DFT results

PBE gives the indium gallium zinc oxide InGaZnO4 [R3m] (-0.8% biaxial strain in the (0001) plane) a lattice strain perpendicular to the (0001) planes of 0.748 %.